Calculated properties

Cl-covered Si(001)-2×1, reaction PH3(g) + Cl* → PH2* + HCl(g) (exchange with a surface group; the two bonds swap partners) at a surface Ge atom next to Ge, 2.36 nm² cell
functional: HSE06-D3(BJ)//r²SCAN+rVV10
remark: not checked against measurements
activation energy with respect to the adsorbed reactant: 0.61 eV
ETS relative to separated reactants: 0.43 eV
reverse barrier height with respect to an intermediate: 0.31 eV